crystal & space group & case & method & remark & Ag–O nearest-neighbour bond length for charge -2 [angstrom] \\
\hline
ZrSiO4 & I41/amd & interstitial Ag & DFT (r2SCAN) & this charge state isn't settled & 2.26 \\